Calculated properties

When Er2CrS4 [Pca21] is calculated with DFT (r2SCAN), the average Er Bader charge is 1.98 e, the average Cr Bader charge is 1.22 e and the average S Bader charge is -1.29 e.
When K2AgCuCl5 [Cmc2_1] is calculated with r2SCAN+U+rVV10, the K 3p orbital occupancy per atom is 6.0, the centre of gravity of the occupied K 3p states with respect to the Fermi energy is -11.91 eV, the Ag 4d orbital occupancy per atom is 9.8, the centre of gravity of the occupied Ag 4d states with respect to the Fermi energy is -2.21 eV, the Cu 3d orbital occupancy per atom is 9.5 and the centre of gravity of the occupied Cu 3d states with respect to the Fermi energy is -2.95 eV.
When V2WCr [P4/mmm] is calculated with DFT (r2SCAN), the interband part of Im ε(ω) at a photon energy of 0.5 eV is 49, the interband part of Im ε(ω) at a photon energy of 0.75 eV is 35, the interband part of Im ε(ω) at a photon energy of 1 eV is 29, the interband part of Im ε(ω) at a photon energy of 1.25 eV is 29, the interband part of Im ε(ω) at a photon energy of 1.5 eV is 29 and the interband part of Im ε(ω) at a photon energy of 2 eV is 31.
When Cs2LiSbBr6 [Fm-3m] is calculated with r2SCAN+rVV10, the average Cs Bader charge is 0.86 e, the average Li Bader charge is 0.91 e, the average Sb Bader charge is 1.46 e and the average Br Bader charge is -0.68 e.